DFT results

## tetragonal ZrIr8 [#139]
MS-PBEl results
calculated band gap Eg: 0.0 eV

## tetragonal GeSiO4 [#109], under biaxial strain of +1.5% in the (001) plane
GW (G₀W₀@PBE) results
calculated band gap Eg: 5.5 eV

## Zn8Sn [I4/mmm], on the lattice of Cu8Sn
HSE06 results
calculated band gap Eg: 0.0 eV

## orthorhombic La2NiSb [#62], under uniaxial strain of -2% in the [001] direction
HSEsol results
calculated band gap Eg: 0.0 eV

## orthorhombic Ca2SnO4 [#55], under biaxial strain of +3% in the (100) plane
SOGGA results
calculated band gap Eg: 2.6 eV
expt.: unstrained Ca2SnO4 (Pbam): band gap 5.05 eV

## cubic Mo3Hg [#223]
LDA results
calculated band gap Eg: 0.0 eV

## tetragonal La4CoBi2 [#139]
BEEF-vdW results
calculated band gap Eg: 0.0 eV

## triclinic Fe3AlInSi3 [#2], +2% biaxial strain in (001), no Poisson relaxation
PBEsol0 results
remark: doubtful
calculated band gap Eg: 1.5 eV

## TiMo2S2Se4 [P3m1]
HSE06+D3(BJ) results
calculated band gap Eg: 0.0 eV

## tetragonal MgCo2AsP [#107]
PBEsol+DMFT results
calculated band gap Eg: 0.0 eV

## triclinic MgIn2SeSTe2 [#1], P1 ordered phase, 67% dissimilar pairs
PBEsol results
calculated band gap Eg: 1.1 eV

## cubic BaCrF6 [#225], ↑↑↓
HSE06 results
remark: doubtful: the run may have ended in a false, metastable or unconverged electronic or spin state
calculated band gap Eg: 0.0 eV

## orthorhombic AuS2Cl [#20], uniaxially strained by +1% along [100], zero transverse strain
rev-vdW-DF2 results
calculated band gap Eg: 1.0 eV

## monoclinic GaVO4 [#12]
PBEsol results
calculated band gap Eg: 2.2 eV

## CO2 [Pbcn], at 4 GPa
r2SCAN+D3(BJ)-ATM results
calculated band gap Eg: 7.5 eV

## Cs3MnO4 [I-42m]
HSE06 results
calculated band gap Eg: 3.6 eV

## rhombohedral Sc4PtAu2Ga [#166]
r2SCAN results
calculated band gap Eg: 0.0 eV

## orthorhombic Mg3HgS3Se [#38]
PBEsol results
calculated band gap Eg: 1.5 eV

## tetragonal In2PAs [#115]
r2SCAN results
calculated band gap Eg: 0.5 eV

## orthorhombic Sc2Te3 [#70], [100]–[001] shear strain: +2.4%
HSE06 results
calculated band gap Eg: 0.7 eV

## rhombohedral GaAl6Sb4As3 [#160], under biaxial strain of +3% in the (0001) plane
HSE06 results
calculated band gap Eg: 0.8 eV

## tetragonal ScRuZn5 [#123], +2.4% biaxial strain in (001), no Poisson relaxation
HSE06 results
calculated band gap Eg: 0.0 eV

## Ti2Co [I4/mmm], -1.2% uniaxial strain along [110]
PBEsol results
calculated band gap Eg: 0.0 eV
expt.: unstrained Ti2Co (Fd-3m): band gap 0 eV (a metal, no gap)

## hexagonal Ta2NbN3 [#174]
LDA results
calculated band gap Eg: 0.0 eV

## tetragonal Hg8S3Se4Te [#123]
HSEsol results
calculated band gap Eg: 0.0 eV

## tetragonal BeCd3S4 [#121], under uniaxial strain of +2% in the [110] direction
PBEsol0 results
calculated band gap Eg: 3.2 eV

## C12H28NiP2Se4 [P21/c], at 1.5 GPa
DD-RSH-CAM results
calculated band gap Eg: 5.5 eV

## Ga8TeSe4S3 [P3m1], at 4 GPa
r2SCAN+D3(BJ) results
calculated band gap Eg: 0.5 eV

## tetragonal VWMoMn [#129]
PBEsol results
calculated band gap Eg: 0.0 eV

## monoclinic C14H8O2 [#14], under 0.5 GPa
r2SCAN0 results
calculated band gap Eg: 4.1 eV

## orthorhombic In4GaB2As7 [#44]
HSE06 results
calculated band gap Eg: 0.5 eV

## K2SrZn2S4 [C2/m]
RS-DDH results
calculated band gap Eg: 3.9 eV